Calculated properties

| Formula | Space group | Case | Method | Net spin on the atom (in its Voronoi cell) [electrons] | Net s spin on the atom (in its PAW sphere) [electrons] | Net p spin on the atom (in its PAW sphere) [electrons] | Net d spin on the atom (in its PAW sphere) [electrons] |
|---|---|---|---|---|---|---|---|
| diamond cubic Si | Fd-3m | Sb on Si's site next to interstitial C, charge 0, spin 1/2, about Cs symmetry, nucleus: Si with 4 Si at 2.33 to 2.36 Å, 3.71 Å from the atom with the most spin, mean of 2 alike | HSE06 | 0.028 | 0.003 | 0.008 | 0.001 |